r²SCAN+rVV10 shifted to the HSE06 gap gives RbInAl2Br8 (R-3) a refractive index at 589 nm (across c) of 1.88 and a refractive index at 589 nm (along c) of 1.87.
r²SCAN shifted to the HSE06 gap predicts that TaNbO4 (I41md) has a refractive index at 589 nm (across c) of 2.68 and a refractive index at 589 nm (along c) of 3.77.